Computed values

Cadmium on the gallium sublattice at the Sb-core 90° Shockley partial dislocation in GaSb (gallium antimonide) (No. 216) (Burgers vector 1/6⟨112⟩, line along ⟨110⟩, glide plane (111), core structure: glide set, with the double-period reconstruction, one defect per 17.3 Å of line) was studied in DFT (r2SCAN), where its distance between Cd and its closest neighboring atom at the core, charge -1 equals 2.79 Å, its Löwdin atomic charge of Cd at the dislocation core (defect charge state -1) equals 1.17 e, its distance from the dislocation core center to the most stable site, q = -1 equals 4.5 Å and its percentage excess in Voronoi volume, in the pristine core, at its preferred site in charge state -1 equals 6.3 %.